PBEsol ΔSCF on HSE06 geometries gives an N atom (bonded to 3 Si at 1.69 to 1.83 Å; 3.5 Å from the defect's centre; 0.3 Å into the Si from the interface) at an N vacancy (charge +1; 3.2 Å into the amorphous Si2N2O from the interface) in a stack of Si₂N₂O/Si(001) interface (remark: atoms' shifts narrowly missed their lab check; one small model of the interface; includes this model's interface dipole) a core-level shift (CLS) of N 1s from its mean binding energy inside the pristine (defect-free) amorphous Si₂N₂O of 0.56 eV, an initial-state N 1s CLS vs. the mean line of the defect-free a-Si₂N₂O interior of 1.33 eV and a final-state relaxation component of the nitrogen 1s photoemission shift from the average line inside the amorphous Si₂N₂O before the defect is introduced of -0.77 eV. PBEsol predicts that polar orthorhombic (Pca21) ZrO2 with Zn on 3.12% of the cation sites and compensating vacancies on 1.56% of the O sites ((001) film at +2% biaxial strain, one quasi-random Zr31ZnO63 cell, uniform polarization reversal with the polar and spacer layers swapping roles) (remark: not checked against measurements) has an energy barrier to polarisation reversal, ΔEb of 16.4 meV per formula unit, an energy difference between the reversed and initial states at fixed dopant positions of 12.0 meV per formula unit and a ferroelectric polarization Ps along c, half of the total reversal 2P_s of 42.0 μC/cm². optB86b-vdW predicts that MgCl₂ on ZrS₂ (antiparallel heterobilayer, AbC AcB → AbC BaC sliding) (sites lettered from the bottom, anions in capitals, strained to a common lattice) (remark: not checked against measurements) has an in-plane lattice parameter a of 3.644 Å, an electrostatic potential step change (top − bottom, in vacuum) of -14.6 mV, a switchable 2D sheet polarization (half the size of the change in dipole per area normal to the plane) of 0.065 pC/m and a maximum restoring shear stress for interlayer sliding away from AbC AcB stacking of 286 MPa. r2SCAN+rVV10 predicts that polar orthorhombic (Pca21) ZrO₂ with Ba on 6.25% of the cation sites and compensating vacancies on 3.12% of the O sites (clamped to the polar phase's (111) plane at +2% biaxial strain, in its own lowest orientation, one quasi-random Zr30Ba2O62 cell) (remark: the best-oriented polar phase is strongly distorted) has a unit-cell volume per cation site of 35.07 Å3 and an in-plane film stress, averaged over the two in-plane directions (tensile > 0) of 2.7 GPa.